Calculated properties

CInSc2V (space group P4/mmm, tetragonal) / r²SCAN / V–C nearest-neighbor distance: 2.04 Å / Sc–C nearest-neighbor distance: 2.29 Å / Sc–In nearest-neighbor distance: 3.06 Å
HfRhSc (space group P4/nmm, tetragonal) / r²SCAN / Sc–Rh nearest-neighbor distance: 2.80 Å / Hf–Rh nearest-neighbor distance: 2.81 Å
Ca5MnO6 (space group C2/m, monoclinic) / r²SCAN+U / Mn–O nearest-neighbor distance: 2.32 Å / Ca–O nearest-neighbor distance: 2.35 Å
YHfCoAs2 (space group P63mc) / r²SCAN / Co–As nearest-neighbor distance: 2.42 Å / Hf–Co nearest-neighbor distance: 2.57 Å / Y–As nearest-neighbor distance: 2.90 Å
angelellite (As2Fe4O11) / r²SCAN+U / As–O nearest-neighbor distance: 1.67 Å / Fe–O nearest-neighbor distance: 1.79 Å
Rb2BaSrBr6 (space group P21/c) / r²SCAN+rVV10 / Sr–Br nearest-neighbor distance: 3.02 Å / Ba–Br nearest-neighbor distance: 3.17 Å / Rb–Br nearest-neighbor distance: 3.39 Å
Cs3Ba2NpS6 (space group C2/m) / r²SCAN+rVV10 / Np–S nearest-neighbor distance: 2.65 Å / Ba–S nearest-neighbor distance: 3.14 Å / Cs–S nearest-neighbor distance: 3.43 Å
Ni9S2Sn2 (space group I-4m2, tetragonal) / r²SCAN / Ni–S nearest-neighbor distance: 2.20 Å / distance between nearest nickel atoms: 2.50 Å / Ni–Sn nearest-neighbor distance: 2.60 Å
C4Hf3Zr (space group Pm-3m, cubic) / r²SCAN / Hf–C nearest-neighbor distance: 2.33 Å / Zr–C nearest-neighbor distance: 2.33 Å
Ca8Cu2Zn (space group Cm, monoclinic) / r²SCAN / Ca–Cu nearest-neighbor distance: 2.99 Å / Ca–Zn nearest-neighbor distance: 3.17 Å
Ag7S2BrCl2 (space group Imm2) / r²SCAN / Ag–S nearest-neighbor distance: 2.47 Å / Ag–Cl nearest-neighbor distance: 2.61 Å / Ag–Br nearest-neighbor distance: 2.88 Å
Be2O6PaRb3 (space group P-3m1, trigonal) / r²SCAN / Be–O nearest-neighbor distance: 1.55 Å / Pa–O nearest-neighbor distance: 2.19 Å / Rb–O nearest-neighbor distance: 2.90 Å
AlIr2Ta (space group I4/mmm, tetragonal) / r²SCAN / Ir–Al nearest-neighbor distance: 2.73 Å / Ir–Ta nearest-neighbor distance: 2.73 Å
Ni2SnTe3 (space group P-3m1, trigonal) / r²SCAN+rVV10 / Ni–Te nearest-neighbor distance: 2.52 Å / Ni–Sn nearest-neighbor distance: 2.65 Å
BaFe4Sb12 (space group Im-3, cubic) / r²SCAN / Fe–Sb nearest-neighbor distance: 2.59 Å / Ba–Sb nearest-neighbor distance: 3.48 Å
AlCoSc (space group Pnma, orthorhombic) / r²SCAN / Co–Al nearest-neighbor distance: 2.47 Å / Sc–Co nearest-neighbor distance: 2.70 Å
Fe2LaNi3 (space group P6/mmm, hexagonal) / r²SCAN / Fe–Ni nearest-neighbor distance: 2.44 Å / La–Fe nearest-neighbor distance: 2.98 Å
CdCsErTe3 (space group Cmcm, orthorhombic) / r²SCAN+rVV10 / Cd–Te nearest-neighbor distance: 2.78 Å / Er–Te nearest-neighbor distance: 3.09 Å / Cs–Te nearest-neighbor distance: 3.82 Å
AsTe3Y4 (space group I4/mmm, tetragonal) / r²SCAN+rVV10 / Y–As nearest-neighbor distance: 2.78 Å / Y–Te nearest-neighbor distance: 3.03 Å
YSc2PuO8 (space group Cmmm) / r²SCAN / Pu–O nearest-neighbor distance: 1.97 Å / Sc–O nearest-neighbor distance: 2.01 Å / Y–O nearest-neighbor distance: 2.18 Å
HI2Np (space group Cm, monoclinic) / r²SCAN+rVV10 / Np–H nearest-neighbor distance: 2.35 Å / H–I nearest-neighbor distance: 3.18 Å
AsCl2F6Rb3 (space group C2/m, monoclinic) / r²SCAN / As–F nearest-neighbor distance: 1.74 Å / Rb–F nearest-neighbor distance: 3.01 Å / Rb–Cl nearest-neighbor distance: 3.09 Å
AsCl6PbRb (space group P312, trigonal) / r²SCAN+rVV10 / As–Cl nearest-neighbor distance: 2.51 Å / Pb–Cl nearest-neighbor distance: 2.88 Å / Rb–Cl nearest-neighbor distance: 3.23 Å
Ac2KPaSe6 (space group R3, rhombohedral) / r²SCAN+rVV10 / Pa–Se nearest-neighbor distance: 2.78 Å / Ac–Se nearest-neighbor distance: 3.04 Å / K–Se nearest-neighbor distance: 3.13 Å
Ba6RhS (space group R-3, rhombohedral) / r²SCAN / Ba–Rh nearest-neighbor distance: 3.10 Å / Ba–S nearest-neighbor distance: 3.21 Å
Cd2Na3O6Zr (space group C2/m, monoclinic) / r²SCAN / Zr–O nearest-neighbor distance: 2.12 Å / Cd–O nearest-neighbor distance: 2.27 Å / Na–O nearest-neighbor distance: 2.37 Å
Ga2MgPt9 (space group P4/mmm, tetragonal) / r²SCAN / Pt–Ga nearest-neighbor distance: 2.76 Å / distance between nearest platinum atoms: 2.76 Å / Mg–Pt nearest-neighbor distance: 2.77 Å
As2CuO8Pb2 (space group C2/m, monoclinic) / r²SCAN / As–O nearest-neighbor distance: 1.68 Å / Cu–O nearest-neighbor distance: 1.92 Å / Pb–O nearest-neighbor distance: 2.40 Å
B4O7V (space group Cmcm, orthorhombic) / r²SCAN+U / B–O nearest-neighbor distance: 1.44 Å / V–O nearest-neighbor distance: 2.08 Å
CsGeRbS3 (space group C2/m, monoclinic) / r²SCAN+rVV10 / Ge–S nearest-neighbor distance: 2.15 Å / Rb–S nearest-neighbor distance: 3.27 Å / Cs–S nearest-neighbor distance: 3.48 Å
(NH4)2Mn3(P2O7)2·2H2O (space group P21/c) / r²SCAN+U+rVV10 / H–O nearest-neighbor distance: 0.98 Å / N–H nearest-neighbor distance: 1.02 Å / P–O nearest-neighbor distance: 1.51 Å / Mn–O nearest-neighbor distance: 2.10 Å
BNi2O4 (space group Pnma, orthorhombic) / r²SCAN+U / B–O nearest-neighbor distance: 1.34 Å / Ni–O nearest-neighbor distance: 1.89 Å